{"formula": "amorphous SiO2 with 4.1 OH/nm²", "case": "band of the rock of CH3 bonded to N (mixed with the antisymmetric N-C stretch of CH3 bonded to N; the 2nd highest in wavenumber of 4 such; 2 modes per cell) at the reacting site before the step O-H* + O-SiMe2(NMe2)* → (O)2SiMe2* + HNMe2 (earlier: SiMe2(NMe2)2 binds at O-H and loses NMe2 as HNMe2), supercell cross-section 1.5 nm²", "xc": "DFT (PBEsol)", "remark": "such values missed their lab check in r2SCAN+rVV10; one small patch, and a learned potential made the glass", "intensity-weighted mean harmonic frequency [cm-1]": 1147}